formula, lab value, functional, formation energy [eV/atom]
chalcopyrite CdGeP2, formation enthalpy = -97.2 kJ/mol, GGA-PBEsol, -0.09